DFT results

LaSn₂ [#164]
functional: GGA-PBEsol
bulk resistivity × MFP, basal plane: 11.90 10⁻¹⁶ Ω m²
c-axis resistivity scaling figure of merit (ρ0λ): 18.03 10⁻¹⁶ Ω m²

RuNiRh [I4mm]
functional: r2SCAN meta-GGA
bulk resistivity × MFP, basal plane: 4.587 10⁻¹⁶ Ω m²
c-axis resistivity scaling figure of merit (ρ0λ): 6.377 10⁻¹⁶ Ω m²

LaPtGe3 [I4mm]
functional: GGA-PBEsol
bulk resistivity × MFP, basal plane: 15.19 10⁻¹⁶ Ω m²
c-axis resistivity scaling figure of merit (ρ0λ): 41.03 10⁻¹⁶ Ω m²
ν_VRH: 0.327
isotropic aggregate VP: 4.208 km/s
polycrystalline transverse sound velocity: 2.135 km/s
θD from the mean sound velocity: 263.0 K

MoAu2Cu [P4mm]
functional: GGA-PBEsol
bulk resistivity × MFP, basal plane: 8.374 10⁻¹⁶ Ω m²
c-axis resistivity scaling figure of merit (ρ0λ): 19.15 10⁻¹⁶ Ω m²
ν_VRH: 0.383
isotropic aggregate VP: 4.189 km/s
polycrystalline transverse sound velocity: 1.823 km/s
θD from the mean sound velocity: 248.0 K

Al₃C [#166]
functional: AM05
bulk resistivity × MFP, basal plane: 10.33 10⁻¹⁶ Ω m²
c-axis resistivity scaling figure of merit (ρ0λ): 13.99 10⁻¹⁶ Ω m²

V2AgCu [P4mm]
functional: SOGGA11
bulk resistivity × MFP, basal plane: 7.112 10⁻¹⁶ Ω m²
c-axis resistivity scaling figure of merit (ρ0λ): 12.25 10⁻¹⁶ Ω m²

SrPdCu₂ [#166]
functional: GGA-PBEsol
bulk resistivity × MFP, basal plane: 9.995 10⁻¹⁶ Ω m²
c-axis resistivity scaling figure of merit (ρ0λ): 25.04 10⁻¹⁶ Ω m²
ν_VRH: 0.336
isotropic aggregate VP: 3.878 km/s
polycrystalline transverse sound velocity: 1.926 km/s
θD from the mean sound velocity: 236.9 K

hcp Hf [P63/mmc]
functional: GGA-PBEsol
bulk resistivity × MFP, basal plane: 15.01 10⁻¹⁶ Ω m²
c-axis resistivity scaling figure of merit (ρ0λ): 11.54 10⁻¹⁶ Ω m²

rock-salt TiN [Fm-3m], +1.5% biaxial strain in the (001) plane
functional: r2SCAN meta-GGA
bulk resistivity × MFP, basal plane: 6.194 10⁻¹⁶ Ω m²
c-axis resistivity scaling figure of merit (ρ0λ): 5.996 10⁻¹⁶ Ω m²
E_strained − E_unstrained: 9.025 meV/atom
mean biaxial stress (tension positive): 9.625 GPa

AlB [#166]
functional: r²SCAN+rVV10
bulk resistivity × MFP, basal plane: 7.571 10⁻¹⁶ Ω m²
c-axis resistivity scaling figure of merit (ρ0λ): 7.978 10⁻¹⁶ Ω m²

BaAu [#194], same cell size and shape as BaIr
functional: GGA-PBEsol
bulk resistivity × MFP, basal plane: 19.38 10⁻¹⁶ Ω m²
c-axis resistivity scaling figure of merit (ρ0λ): 12.19 10⁻¹⁶ Ω m²

CaNi₃Zn₂ [#191], same cell size and shape as CaNi₃Al₂
functional: r2SCAN meta-GGA
bulk resistivity × MFP, basal plane: 20.50 10⁻¹⁶ Ω m²
c-axis resistivity scaling figure of merit (ρ0λ): 6.867 10⁻¹⁶ Ω m²